We ran PET-OMat-S (machine-learned potential) on intermetallic CrFePt2 in P4/mmm and found that its bulk elastic modulus is 165 GPa. When LuGa2AlO6 in R3 is calculated with MACE-MPA-0+D3(BJ) (machine-learned potential), the bulk elastic modulus is 188 GPa.